First-principles data

LDA run on Ag2AuIn (F222) (remark: doubtful: it includes the strain energy of another functional's geometry) finished: formation energy referenced to the I4/mmm phases of Au₃In and Ag₃In = -32.19 meV atom⁻¹